Compound & Symmetry & System & Theory & Remark & Result \\
\hline
GaAl$_2$N$_2$P & #156 & - & DFT-HSE06 & - & formation energy -0.72 eV/atom \\
HgZn$_2$S$_2$Se & #156 & - & RS-DDH & - & calculated widest gap near the Fermi level 1.625 eV; calculated gap between filled and empty levels 1.625 eV \\
strontium tin phosphide (Sr$_4$SnP) & #123 & Vac$_{P}^{0}$ defect, cell size N$_{atoms}$ = 24 & DFT-HSE06 & - & density of states within about 0.4 eV of the Fermi level 0.423 states/eV per atom \\
Sr6Rh2Ag & P-31m & - & DFT-PBEsol & - & density of states within about 0.2 eV of the Fermi level 0.585 states/eV per atom; shear modulus (Hill average) 9.62 GPa; Young's modulus (Hill average) 25.33 GPa; elastic constant C11 36.77 GPa; elastic constant C12 18.23 GPa; elastic constant C13 16.67 GPa \\
La$_6$BiAs$_3$Te$_2$ & #2 & - & DFT-HSE06 & - & density of states within about 0.4 eV of the Fermi level 0.317 states/eV per atom \\
Cd$_3$SeTe$_2$ & #8 & Vac$_{Cd}^{0}$ defect (site 4 of 6), relative to the pure elements, supercell of 36 atoms & DFT-HSE06 & doubtful: it includes the strain energy of another functional's geometry & formation energy 3.78 eV \\
InGaSTe & #6 & Vac$_{In}^{0}$ defect (next to 1 In and 3 Te), cell size N$_{atoms}$ = 32 & PBEsol+D3(BJ) & doubtful: the moment doesn't fit the electron count, so bands are partly filled on this k-mesh & net spin moment of the cell 0.698 μB; largest spin moment on one atom 0.106 μB \\
Li2TlAsS4 & I-42m & (100) surface, 9.9 Å film & DFT-HSE06 & - & electron affinity 3.77 eV \\